formula & case & functional & remark & result \\
\hline
V_O–H complex near the a-HfO$_2$/a-Al$_2$O$_3$ interface & d$_{int}$ = 5.0 Å (in a-Al$_2$O$_3$, from interface #1) & hybrid DFT (HSE06) & one site in one model; a metastable level; the glass itself may hold the carrier; the passivant doesn't stay bonded at the defect; this method missed its lab check & +2/+1 trap level above the valence band edge of amorphous HfO$_2$ 0.49 eV \\
Sc on Hf's site near the interface of amorphous HfO2 on amorphous SiO2 & 0.0 Å into the amorphous HfO2 from interface 2, at a site bonded to 7 O & TASK & one site in one model; one charge is only metastable; the glass itself may hold the carrier; the same calculation in HSE06 missed its lab check & 0/-1 trap level above the valence band edge of amorphous HfO$_2$ -0.19 eV \\